Simulation summary

trigonal Al2CoSi in No. 165 by DFT (r2SCAN) → mass density 4.49 g/cm^3, energy above the convex hull of competing phases 75 meV per atom, crystal binding energy relative to isolated atoms 4.42 eV per atom, electronic DOS g(EF) 0.29 per eV per atom
FeBe2 in Fd-3m, (331) surface by DFT (r2SCAN) → specific surface energy 3.01 J/m2
SrMg5Ge3 in P4/nmm by DFT (r2SCAN) → volume per atom 23.1 Å³ per atom
NbWS5 in P63mc by r2SCAN+rVV10 → volume per atom 18.6 Å³ per atom
orthorhombic Be4Mn4Nb3Sc in No. 25 by DFT (r2SCAN) → mass density 6.03 g/cm^3, energy above the convex hull of competing phases 69 meV per atom, crystal binding energy relative to isolated atoms 4.38 eV per atom, electronic DOS g(EF) 0.71 per eV per atom
hexagonal Sr5C2Te in No. 187 by DFT (r2SCAN) → ΔHf -0.36 eV per atom
orthorhombic Fe2OAs4F24 in No. 26 by r2SCAN+U+rVV10 → volume per atom 13.9 Å³ per atom
monoclinic Cu3BiFr2F11 in No. 8 by r2SCAN+U (remark: the magnetic order is undecided) → net spin moment 0.06 μB per atom
orthorhombic CuPtTa in No. 62 by DFT (r2SCAN) → B0 229 GPa
trigonal Bi9AgLi26 in No. 157 by r2SCAN+rVV10 → net spin moment 0.00 μB per atom
MoCoPd3P5 in P21 by r2SCAN+rVV10 → ΔHf -0.46 eV per atom
MgHf3Mo in P3 by DFT (r2SCAN) → ΔHf -0.03 eV per atom
monoclinic NiFeNbAs in No. 4 by r2SCAN+rVV10 → volume per atom 13.6 Å³ per atom
triclinic Al2WAs4 in No. 1 by r2SCAN+rVV10 → volume per atom 20.5 Å³ per atom
triclinic Pr2B4O8ICl in No. 2 by r2SCAN+rVV10 → mass density 4.60 g/cm^3, energy above the convex hull of competing phases 20 meV per atom
monoclinic Sn4Ba3Ge2 in No. 12 by DFT (r2SCAN) → ΔHf -0.65 eV per atom
monoclinic IrHg3O6 in No. 15 by DFT (r2SCAN) → net spin moment 0.00 μB per atom
orthorhombic Mn3BN in No. 63, double counting: fixed, bands: pbesol, kelvin: 600 by PBEsol+DMFT at 600 K with a fixed double counting, paramagnetic → band gap of the paramagnetic state from DMFT 0.0 eV, local magnetic moment at long times in dynamical mean-field theory 2.43 μ_B, largest DMFT instantaneous local moment m_inst along the spin quantisation axis 2.95 μ_B
monoclinic Sn2ZnSb2 in No. 12, (20-1)-oriented surface by r2SCAN+rVV10 → work function φ 4.70 eV
SrCoSb2S5 in P212121 by r2SCAN+rVV10 → maximum local magnetic moment 2.40 μ_B, magnetization 0.00 T, energy change from FM to the most stable non-FM ordering -28 meV per magnetic atom
monoclinic In3Ti4B2 in No. 12 by DFT (r2SCAN) → ΔHf -0.51 eV per atom
GaMo3N5 in Cm by DFT (r2SCAN) → volume per atom 10.4 Å³ per atom
rhombohedral Fe2Ni3GeO11 in No. 160 by r2SCAN+U → net spin moment 0.00 μB per atom
ThMn2Ni3 in Cmmm by DFT (r2SCAN) (remark: not an altermagnet) → current spin polarization along the optimal direction 0.00 %, maximum altermagnetic spin splitting 0.00 eV, mean altermagnetic band splitting 0.000 eV